Simulation summary

Formula  System  Theory  Remark  Result
polar orthorhombic (Pca21) Hf0.5Zr0.5O2 with Ce on 6.25% of the cation sites  no applied stress, one quasirandom Hf15Zr15Ce2O64 supercell, single-domain homogeneous reversal by way of the T phase (P4_2/nmc)  LDA  not checked against measurements  activation barrier for ferroelectric switching 43.8 meV per formula unit; total energy change on polarization reversal with the dopant configuration frozen 2.9 meV per formula unit; Ps along c (ΔP/2) 53.8 μC/cm2
antipolar orthorhombic (Pbca) ZrO2 doped with 3.12 cat.% Ba, charge-compensated by oxygen vacancies on 1.56% of the O sites  epitaxially strained to the (111) plane of the polar phase at +1% biaxial strain, in its own lowest-energy orientation, single Zr31BaO63 SQS  r²SCAN+rVV10  not checked against measurements  min(apc, bpc, cpc) 5.074 Å; median of the three pseudocubic lattice parameters 5.136 Å; longest pseudocubic lattice constant 5.309 Å
polar orthorhombic (Pca21) Hf0.5Zr0.5O2 with Lu on 12.5% of the cation sites and Ta on 12.5% of the cation sites  stress-free, one quasi-random Hf12Zr12Lu4Ta4O64 cell  LDA  not checked against measurements  ε∞ (mean) 5.37
MeSO3H adsorbed on Mo(110), with half a layer of O in threefold hollows (2×1)  non-dissociative adsorption, θ = 0.89 nm⁻²  vdW-DF2  not checked against measurements; at best metastable, as a reacted form is lower in r2SCAN+rVV10  ΔE_ads (negative means binding) -0.93 eV
clean monoclinic HfO2(-111) surface  reaction Hf(OCH3)2* + CH3OH(g) → Hf(OCH3)3* + H* (on O) at a top Hf atom (originally bonded to 6 O), 1.31 nm² slab cell  rev-vdW-DF2//r²SCAN+rVV10  not checked against measurements; a state may be metastable  reaction energy of the ligand's uptake -0.90 eV
Si(111), with one H on each top Si atom, after replacing 5.2 H per nm² by Br  removal of one surface atom as SiBr2(g), 1.15 nm² cell  HSE06//r²SCAN+rVV10  not checked against measurements; an upper bound  removal energy of the most easily removed site found, with surface species providing any ligands 5.73 eV
amorphous SiO2 with 4.1 OH per nm²  C atom (in a molecule with no bond to the surface; bonded to H and 2 N; C-N 1.32 to 1.36 Å) of intact adsorbed 1,2,4-triazole, coverage 0.69 per nm²  HSE06 ΔSCF on r²SCAN+rVV10 geometries  its lab check passed, but had no case like this; one small patch, and a learned potential made the glass; the surface is metastable, as it has a lower form  C 1s XPS binding energy referred to the vacuum level of the surface before adsorption and calibrated to a single measured peak 292.43 eV
F atom loss from gaseous RuOF2 to form RuOF  -  ωB97M-V//ωB97X-D3(BJ)  not checked against measurements; a ground state's spin is unsure  bond dissociation energy (BDE) at 0 K 4.13 eV
antipolar orthorhombic (Pbca) HfO2 doped with 3.12 cat.% Ba, charge-compensated by oxygen vacancies on 1.56% of the O sites  epitaxially strained to the (001) plane of the polar phase at 0% biaxial strain, in its own lowest-energy orientation, single Hf31BaO63 SQS  r²SCAN+rVV10  not checked against measurements  min(apc, bpc, cpc) 5.019 Å; median of the three pseudocubic lattice parameters 5.070 Å; longest pseudocubic lattice constant 5.253 Å
chlorine-passivated Si0.5Ge0.5(100)-2×1 surface with a single Cl bonded to every dimer atom  etch step (*Ge)(*Si)(*SiCl)GeCl + HCl(g) → (*Ge)(*Si)GeCl2 + *SiHCl (HCl breaking the Ge-Si dimer bond), at the Ge that starts bonded to Cl at 2.16, Si at 2.41, Si at 2.47 and Ge at 2.44 Å, whose 2.47 Å bond breaks, 1.22 nm² cell  transition-state theory on RPBE//r²SCAN+rVV10  r2SCAN+rVV10 missed its lab check on barriers; a lower path may exist; one random arrangement of the alloy  log₁₀[r(1 Torr, 25 °C)/s⁻¹] for reaction from the gas phase (r per free site) -35.5; log₁₀[r(1 Torr, 250 °C)/s⁻¹] for reaction from the gas phase (r per free site) -18.9; log₁₀[r(1 Torr, 600 °C)/s⁻¹] for reaction from the gas phase (r per free site) -10.0
the reaction AlH(CH3)2I* + Cu* → Al(CH3)2I* + CuH* on Al-terminated θ-CuAl2(001)  -  harmonic transition-state theory on rev-vdW-DF2  this method missed its lab check on barriers; only an estimate, as no saddle converged  300 °C reverse rate constant per site at unit coverages, log10(k/s⁻¹) 4.0
an isolated pair of neutral K and Ru atoms  lowest electronic state found, head-on collision, by centre-of-mass energy  scalar-relativistic r²SCAN  not checked against measurements  minimum interatomic separation R_min in a collision at 1000 eV 0.571 Å; minimum interatomic separation R_min in a collision at 3000 eV 0.3905 Å